Calculated properties

With DFT (r2SCAN), we obtain for hexagonal Sr₂PtSi₃ (P6/mmm) a ratio of the second-greatest to the greatest of the three principal plasma energies of 1, a share of sunlight that a flat surface absorbs of 56 %, a transmittance of daylight through a film 10 nm thick of 42 %, a plasmonic quality −ε1/ε2 at 300 nm of 0.22, a reflectance at 300 nm of 46 % and a contrast of the reflectance between polarisations at 300 nm of 25 points.
With DFT (r2SCAN), we obtain for Sc2Al (P63/mmc) a bulk modulus of 74 GPa.